When a surface N atom (bonded to H and Si, and to Si of the adsorbate; accepting an H bond from N, donating an H bond to N; level with the adsorbate-free surface's top heavy atom) beside the adsorbed product of the step N-H* + SiPh(OMe)3 → N-SiPh(OMe)2* + MeOH on β-Si3N4(0001) surface with 6.0 NH2 and 6.0 NH groups per nm² (areal coverage of 0.67 per square nanometer) is calculated with r²SCAN ΔSCF on r²SCAN+rVV10 geometries (remark: its lab check passed, but had no case like this; the product may have lower forms), the core-level N 1s binding energy (from the vacuum level of the adsorbate-free surface, calibrated to one measured line) is 401.37 eV, the core-level N 1s binding-energy shift (relative to the substrate's own line) is 0.95 eV, the initial-state part of the N 1s shift (relative to the substrate's own line) is 0.55 eV and the final-state (screening) part of the N 1s shift (relative to the substrate's own line) is 0.40 eV.
We ran PBEsol ΔSCF on r²SCAN+rVV10 geometries on an N atom (bonded to 2 C, and to Si of the surface) of intact adsorbed pyridine on (101) facet of SiO2 in the α-cristobalite phase capped with 4.9 F per nm² (areal coverage of 0.61 per square nanometer) (remark: its lab check passed, but had no case like this) and found that its core-level N 1s binding energy (from the vacuum level of the adsorbate-free surface, calibrated to one measured line) is 406.39 eV.
We ran HSE06 ΔSCF on r²SCAN+rVV10 geometries on an N atom (in C6H18HfN3; bonded to 2 C and Hf; accepting an H bond from O; one of 3 alike) of the adsorbed product of the step O-H* + Hf(NMe2)4 → O-Hf(NMe2)3* + HNMe2 on GaAs(110), with one OH on each top Ga and one H on each top As (coverage 0.74 per nm²) (remark: its lab check passed, but had no case like this; the surface is metastable, as it has a lower form; the product may have lower forms) and found that its core-level N 1s binding energy (from the vacuum level of the adsorbate-free surface, calibrated to one measured line) is 402.44 eV.
When an N atom (in C8H24N4Ta; bonded to 2 C and Ta; one of 3 alike) of reacted Ta(NMe2)5 (split into C8H24N4Ta (on Mo and O) and C2H6N (on Mo)) on Mo(110), with half a layer of O in threefold hollows (2×1) (coverage 0.89 per nm²) is calculated with r²SCAN ΔSCF on r²SCAN+rVV10 geometries (remark: its lab check passed, but had no case like this; other products may be lower; the hole is probably overscreened in this small cell), the core-level N 1s binding energy (from the Fermi level, calibrated to one measured line) is 398.43 eV.
We ran r²SCAN ΔSCF on r²SCAN+rVV10 geometries on an N atom (bonded to 3 F, and to Hf of the surface) of intact adsorbed NF3 on hydroxylated monoclinic HfO2(-111), with 2.3 terminal OH and 2.3 bridging OH per nm² (coverage 0.76 per nm²) (remark: its lab check passed, but had no case like this; at best metastable, as a reacted form is lower; less sure, as electrons probably drifted into a level that the hole pulls down) and found that its core-level N 1s binding energy (from the vacuum level of the adsorbate-free surface, calibrated to one measured line) is 412.49 eV.
When a surface N atom (bonded to 5 Ti, and to Al of the adsorbate; 0.1 Å above the adsorbate-free surface's top heavy atom) beside intact adsorbed AlMe2Cl on bare TiN(100) (coverage 0.86 per nm²) is calculated with PBEsol ΔSCF on r²SCAN+rVV10 geometries (remark: its lab check passed, but had no case like this), the core-level N 1s binding energy (from the Fermi level, calibrated to one measured line) is 397.39 eV and the core-level N 1s binding-energy shift (relative to the substrate's own line) is -0.05 eV.
When an N atom (bonded to 2 C and Si, and to Al of the surface) of intact adsorbed SiMe3(NMe2) on am-Al2O3 with a surface OH concentration of 7.2 per nm² (areal coverage of 0.90 per square nanometer) is calculated with r²SCAN ΔSCF on r²SCAN+rVV10 geometries (remark: its lab check passed, but had no case like this; one small patch, and a learned potential made the glass; the surface is metastable, as it has a lower form), the core-level N 1s binding energy (from the vacuum level of the adsorbate-free surface, calibrated to one measured line) is 404.90 eV.
When an N atom (bonded to 3 C, and to Ti of the surface) of intact adsorbed NMe3 on clean C54-TiSi2(001) (areal coverage of 0.64 per square nanometer) is calculated with PBEsol ΔSCF on r²SCAN+rVV10 geometries (remark: its lab check passed, but had no case like this; the thin slab distorts; the surface is metastable, as it has a lower form), the core-level N 1s binding energy (from the Fermi level, calibrated to one measured line) is 400.82 eV.
We ran HSE06 ΔSCF on r²SCAN+rVV10 geometries on an N atom (bonded to H and 2 C) of intact adsorbed pyrrole on bare Si(100) slab with p(2×2) dimer buckling (areal coverage of 0.85 per square nanometer) and found that its core-level N 1s binding energy (from the vacuum level of the adsorbate-free surface, calibrated to one measured line) is 403.61 eV.
When a surface N atom (bonded to 3 Al, and to C of the adsorbate; 0.3 Å below the adsorbate-free surface's top heavy atom) beside intact adsorbed CO2 on clean (10-10)-oriented AlN surface (areal coverage of 1.08 per square nanometer) is calculated with HSE06 ΔSCF on r²SCAN+rVV10 geometries (remark: its lab check passed, but had no case like this), the core-level N 1s binding energy (from the vacuum level of the adsorbate-free surface, calibrated to one measured line) is 402.65 eV and the core-level N 1s binding-energy shift (relative to the substrate's own line) is 1.52 eV.
We ran RPBE ΔSCF on r²SCAN+rVV10 geometries on an N atom (bonded to 2 C and Si, and to Ta of the surface) of intact adsorbed SiMe3(NMe2) on uncovered, distorted (100) face of TaN in its cubic phase (areal coverage of 0.65 per square nanometer) (remark: its lab check passed, but had no case like this; the thin slab distorts; the surface is metastable, as it has a lower form; the slab is probably too thin, so it may be 0.4 eV off; at best metastable, as a reacted form is lower; the hole is probably overscreened in this small cell) and found that its core-level N 1s binding energy (from the Fermi level, calibrated to one measured line) is 400.69 eV and its core-level N 1s binding-energy shift (relative to the substrate's own line) is 2.24 eV.
When an N atom (bonded to H and 2 C, and to Ru of the surface) of intact adsorbed HNMe2 on bare Ru(0001) (coverage 0.99 per nm²) is calculated with r²SCAN ΔSCF on r²SCAN+rVV10 geometries (remark: its lab check passed, but had no case like this), the core-level N 1s binding energy (from the Fermi level, calibrated to one measured line) is 399.89 eV.
We ran PBEsol ΔSCF on r²SCAN+rVV10 geometries on an N atom (bonded to 2 C and Si, and to Zn of the surface) of intact adsorbed SiH3(NMe2) on bare amorphous InGaZnO4 (coverage 0.86 per nm²) (remark: its lab check passed, but had no case like this; one small patch, and a learned potential made the glass; at best metastable, as a reacted form is lower) and found that its core-level N 1s binding energy (from the vacuum level of the adsorbate-free surface, calibrated to one measured line) is 404.65 eV.
When an N atom (in C4H13NSi2; bonded to H and 2 Si, and to Ir of the surface) of reacted SiMe3(NHSiMe3) (split into C4H13NSi2 (on Ir) and 2 × CH3 (on Ir)) on bare Ir(111) (coverage 0.98 per nm²) is calculated with PBEsol ΔSCF on r²SCAN+rVV10 geometries (remark: its lab check passed, but had no case like this; other products may be lower), the core-level N 1s binding energy (from the Fermi level, calibrated to one measured line) is 398.15 eV.
We ran PBEsol ΔSCF on r²SCAN+rVV10 geometries on a surface N atom (bonded to 5 W; level with the surface's top heavy atom; one of 8 alike) of bare tetragonal W2N(001), of the β-Mo2N type (remark: its lab check passed, but had no case like this; the surface is metastable, as it has a lower form) and found that its core-level N 1s binding energy (from the Fermi level, calibrated to one measured line) is 398.56 eV and its core-level N 1s binding-energy shift (relative to the substrate's own line) is -0.24 eV.